According to HSE06 ΔSCF on r²SCAN+rVV10 geometries, a surface O atom (bonded to Si, and to Sb of the adsorbate; accepting an H bond from O; 0.7 Å below the adsorbate-free surface's top heavy atom; one of 2 alike) beside the adsorbed product of the step O-H* + O-Sb(NMe2)2* → (O)2Sb(NMe2)* + HNMe2 (earlier: Sb(NMe2)3 binds at O-H and loses NMe2 as HNMe2) on a-SiO2 functionalized with OH at 4.1 groups/nm² (coverage 0.69 per nm²) (remark: its lab check passed, but had no case like this; one small patch, and a learned potential made the glass; the surface is metastable, as it has a lower form; the product may have lower forms; less sure, as electrons probably drifted into a level that the hole pulls down) has a core-level O 1s binding energy (from the vacuum level of the adsorbate-free surface, calibrated to one measured line) of 536.87 eV and a core-level O 1s binding-energy shift (relative to the substrate's own line) of -1.30 eV.